Q: What does r2SCAN give for CuInTe2 in I-42d?
A: The theoretical VBM–CBM gap is 0.43 eV.
As measured, CuInTe2 (I-42d) has a band gap of 0.97 eV (single crystal, 300 K, direct, n-type, In-annealed, optical absorption).